Simulation summary

We ran DFT-PBEsol on tetragonal Cu2NiFe (I-4m2) (at the lattice parameters of FePtCu2) and found that its M_orb for the most magnetic atomic species is 0.087 Bohr magnetons. We ran DFT-PBEsol on cubic Fe3Al (triiron aluminide) (Fm-3m) and found that its M_orb for the most magnetic atomic species is 0.054 Bohr magnetons.